First-principles data

Compound	Space group	Case	Functional	Remark	Result
hexagonal V5P3N	P6_3/mcm	-	r²SCAN	-	signed spin polarisation of the current (majority +, minority −) 0.00 %; ωp,min over all directions 2.07 eV; largest principal value of the plasma frequency tensor 3.08 eV; bulk resistivity times mean free path, ρ0λ 18.6 10⁻¹⁶ Ω m²; ρλ along the best axis 12.4 10⁻¹⁶ Ω m²; highest ρλ among the transport axes 24.9 10⁻¹⁶ Ω m²
rhombohedral Sn2In2Te3	R-3m	start: r²SCAN	G₀W₀@r2SCAN	-	G0W0 electron lifetime at 2 eV 13.2 fs; hot-electron inelastic mean free path at 2 eV calculated with G0W0 16.3 nm; G0W0 quasiparticle lifetime of holes 2 eV below the Fermi level 23.5 fs; hot-hole inelastic mean free path λh at 2 eV from one-shot GW 16.0 nm; hot-electron inelastic mean free path at 5 eV calculated with G0W0 2.2 nm
monoclinic Ca6SiBi2	P2_1/c	(101) face	r²SCAN	perhaps lowered by a distortion	E_surf 0.53 J/m2
hexagonal lutetium scandate	P6_3cm	-	PBE0	-	calculated VBM–CBM gap 5.49 eV
rhombohedral germanium monoselenide	-	-	HSE06, on the structure from r2SCAN+rVV10	-	electronic contribution to the relative permittivity at the HSE06 level 21.94
Na5Mg3SbN	P4mm	-	r²SCAN	-	site magnetic moment (max.) 0.07 μB; net magnetization 0.01 T; abs(P(EF)) 1 %
tetragonal CdHgMg2Se4	I-42m	-	r2SCAN+rVV10	-	calculated density 5.16 g/cm3; decomposition energy ΔEd (compound minus competing phases) 23 meV atom⁻¹; cohesive energy Ec 3.01 eV per atom
spinel MgRh2O4	Fd-3m	temperature: 300	r²SCAN	-	c-axis lattice thermal conductivity at 300 K from the Boltzmann transport equation with r2SCAN 55.81 W/mK
Cs3GeTe3	C2/c	-	Boltzmann transport at a constant relaxation time (r2SCAN's bands fitted to HSE06's, with spin-orbit coupling)	-	conductivity mass for p-type doping of 10²¹ cm⁻³ at 600 K 8.90 m₀; p-type Seebeck coefficient S (CRTA, p = 10²¹ cm⁻³, T = 600 K) 110 μV/K; best-to-worst-axis S²σ ratio at 600 K, at the electron concentration that maximises the best-axis S²σ 2.6; thermoelectric power factor (PF) anisotropy ratio, best/worst axis, with hole doping optimised for the best axis (T = 600 K) 2.8; Fermi surface complexity factor at an electron concentration of 10²¹ cm⁻³ and 600 K 0.1; hole complexity factor at 600 K and p = 10²¹ cm⁻³ 0.1
tetragonal CuNb3	P4/nmm	-	r²SCAN	-	calculated density 8.58 g/cm3; decomposition energy ΔEd (compound minus competing phases) 33 meV atom⁻¹; cohesive energy Ec 5.77 eV per atom; total density of states (TDOS) at EF 0.83 per eV per atom
Hf4Sb5Te3	Pmm2	-	r²SCAN	-	compression modulus 81 GPa
cubic AlNb3Ti4	Im-3m	(310) face	r²SCAN	-	E_surf 2.13 J/m2